[G0W0 from r2SCAN (with r2SCAN's spin-orbit coupling added)] tetragonal As4In2SnZn (space group I-42m): calculated least direct gap by G0W0 with spin-orbit coupling = 0.36 eV, calculated excess of the least direct gap over the band gap by G0W0 with spin-orbit coupling = 0.00 eV
[G0W0 from r2SCAN (with r2SCAN's spin-orbit coupling added)] tetragonal barium trisulfide (space group P-42_1m): calculated least direct gap by G0W0 with spin-orbit coupling = 3.02 eV, calculated excess of the least direct gap over the band gap by G0W0 with spin-orbit coupling = 0.00 eV
[G0W0 from r2SCAN (with r2SCAN's spin-orbit coupling added)] Ba2ZnTeO6 (space group Fm-3m): calculated least direct gap by G0W0 with spin-orbit coupling = 3.17 eV, calculated excess of the least direct gap over the band gap by G0W0 with spin-orbit coupling = 0.00 eV
[G0W0 from r2SCAN (with r2SCAN's spin-orbit coupling added)] orthorhombic AgO6TaW (space group Ima2): calculated least direct gap by G0W0 with spin-orbit coupling = 4.49 eV, calculated excess of the least direct gap over the band gap by G0W0 with spin-orbit coupling = 0.41 eV
[G0W0 from r2SCAN (with r2SCAN's spin-orbit coupling added)] Pb2O3 (space group P21/c): calculated least direct gap by G0W0 with spin-orbit coupling = 2.31 eV, calculated excess of the least direct gap over the band gap by G0W0 with spin-orbit coupling = 0.09 eV
[G0W0 from r2SCAN (with r2SCAN's spin-orbit coupling added)] tetragonal Ba3In2O6 (space group I4/mmm): calculated least direct gap by G0W0 with spin-orbit coupling = 3.11 eV, calculated excess of the least direct gap over the band gap by G0W0 with spin-orbit coupling = 0.62 eV
[G0W0 from r2SCAN (with r2SCAN's spin-orbit coupling added)] monoclinic Ge7N10Ra (space group Pc): calculated least direct gap by G0W0 with spin-orbit coupling = 4.18 eV, calculated excess of the least direct gap over the band gap by G0W0 with spin-orbit coupling = 0.09 eV
[G0W0 from r2SCAN (with r2SCAN's spin-orbit coupling added)] cubic lithium tetrafluoroantimonate (space group P2_13): calculated least direct gap by G0W0 with spin-orbit coupling = 8.60 eV, calculated excess of the least direct gap over the band gap by G0W0 with spin-orbit coupling = 0.07 eV
[G0W0 from r2SCAN (with r2SCAN's spin-orbit coupling added)] rhombohedral Ba2BiO6Sb (space group R-3): calculated least direct gap by G0W0 with spin-orbit coupling = 4.14 eV, calculated excess of the least direct gap over the band gap by G0W0 with spin-orbit coupling = 1.12 eV
[G0W0 from r2SCAN] wurtzite aluminum nitride: calculated least direct gap by G0W0 with spin-orbit coupling = 6.37 eV, calculated excess of the least direct gap over the band gap by G0W0 with spin-orbit coupling = 0.00 eV
[G0W0 from r2SCAN (with r2SCAN's spin-orbit coupling added)] CaGeSe2 (space group Pm): calculated least direct gap by G0W0 with spin-orbit coupling = 1.16 eV, calculated excess of the least direct gap over the band gap by G0W0 with spin-orbit coupling = 0.00 eV
[G0W0 from r2SCAN (with r2SCAN's spin-orbit coupling added)] monoclinic Ag2HgS3SeSi (space group Cm): calculated least direct gap by G0W0 with spin-orbit coupling = 1.65 eV, calculated excess of the least direct gap over the band gap by G0W0 with spin-orbit coupling = 0.17 eV